Simulation summary

- N-for-O substitution in amorphous Ga-Zn oxide with 5 Ga to every 1 Zn, average of 4 substituted O sites with 2 Ga and 1 Zn neighbors: HSE06 hybrid DFT (remark: a learned potential made the glass; not checked against measurements, and a related check on crystals missed) O-vacancy filling reaction energy vs. ½N2 (q_empty = 0, q_filled = -1, EF at CBM, favorable below zero) -0.26 eV
- chlorine substituting for oxygen in amorphous indium gallium zinc oxide (In:Ga:Zn = 1:1:2), oxygen position formerly bound to two zinc atoms at 1.94 and 2.00 Å, indium at 2.12 Å and gallium at 2.14 Å: DD-PBE0 (remark: a learned potential made the glass; not checked against measurements; one site in one model; includes a lasting rearrangement of the glass) O-vacancy filling reaction energy vs. ½Cl2 (q_empty = 0, q_filled = +1, EF at CBM, favorable below zero) -1.53 eV, O-vacancy filling reaction energy vs. ½Cl2 (q_empty = +2, q_filled = +1, EF at CBM, favorable below zero) -3.53 eV